Computed values

| Formula | Symmetry | Functional | Result |
|---|---|---|---|
| Ca$_{4}$AuGe$_{3}$ | Pmm2 | r²SCAN | nearest-neighbour Ge–Ge distance 2.57 Å; minimum Au–Ge interatomic distance 2.69 Å; minimum Ca–Ge interatomic distance 3.08 Å; minimum Ca–Au interatomic distance 3.09 Å |
| ScCoAs | P-62m | r²SCAN | minimum Co–As interatomic distance 2.45 Å; minimum Sc–As interatomic distance 2.67 Å |
| ScCo$_{3}$C | Pm-3m | r²SCAN | minimum Co–C interatomic distance 1.92 Å; minimum Sc–Co interatomic distance 2.71 Å |
| Ba3Zn2NpO9 | P-3m1 | r²SCAN | minimum Np–O interatomic distance 2.01 Å; minimum Zn–O interatomic distance 2.01 Å; minimum Ba–O interatomic distance 2.78 Å |
| La$_{2}$CuZnAs$_{2}$O$_{2}$ | P-4m2 | r²SCAN | minimum La–O interatomic distance 2.37 Å; minimum Cu–As interatomic distance 2.51 Å; minimum Zn–As interatomic distance 2.51 Å |
| HgHfS$_{2}$ | P3m1 | r²SCAN+rVV10 | minimum Hf–S interatomic distance 2.53 Å; minimum Hg–S interatomic distance 3.29 Å |
| La12CuIn3 | P4/mmm | r²SCAN | minimum La–Cu interatomic distance 3.43 Å; nearest-neighbour La–La distance 3.43 Å; minimum La–In interatomic distance 3.58 Å |
| K$_{2}$Mo(BO$_{3}$)$_{2}$ | P-1 | r²SCAN+U | minimum B–O interatomic distance 1.37 Å; minimum Mo–O interatomic distance 2.01 Å; minimum K–O interatomic distance 2.72 Å |
| BaMg2In | Cmcm | r²SCAN | minimum Mg–In interatomic distance 2.95 Å; minimum Ba–Mg interatomic distance 3.64 Å |
| Rb$_{2}$Sc(IO$_{3}$)$_{6}$ | R-3 | r²SCAN | minimum I–O interatomic distance 1.80 Å; minimum Sc–O interatomic distance 2.08 Å; minimum Rb–O interatomic distance 2.99 Å |
| CrTeS4 | P2/m | r²SCAN+rVV10 | minimum Cr–S interatomic distance 2.39 Å; minimum Te–S interatomic distance 2.55 Å |
| Ni$_{9}$Ga$_{2}$Te | P4/mmm | r²SCAN | minimum Ni–Ga interatomic distance 2.48 Å; nearest-neighbour Ni–Ni distance 2.49 Å; minimum Ni–Te interatomic distance 2.55 Å |